DFT results

Task: estimate the HSE06 ΔSCF on r²SCAN+rVV10 geometries result for a surface O atom (bonded to H and In, and to Al of the adsorbate; 0.4 Å above the adsorbate-free surface's top heavy atom) beside the adsorbed product of the step O-H* + AlMe3 → O-AlMe2* + CH4 on OH-terminated amorphous InGaZnO4 (6.9 OH nm⁻²) (0.86 nm⁻² coverage) (remark: its lab check passed, but had no case like this; one small patch, and a learned potential made the glass; the surface is metastable, as it has a lower form; the product may have lower forms).
Answer: O 1s BE (vs. E_vac of the adsorbate-free surface, one-point calibration to experiment) 536.83 eV and XPS chemical shift of O 1s from the substrate component 2.29 eV

Task: estimate the RPBE ΔSCF on r²SCAN+rVV10 geometries result for an O atom (bonded to 3 Ru of the surface) of the adsorbed product of the step MoO2Cl2 → MoOCl2* + O* on bare Ru(0001) slab (0.99 nm⁻² coverage) (remark: its lab check passed, but had no case like this; the product may have lower forms).
Answer: oxygen 1s electron binding energy below the Fermi level after calibration against a single experimental peak 530.46 eV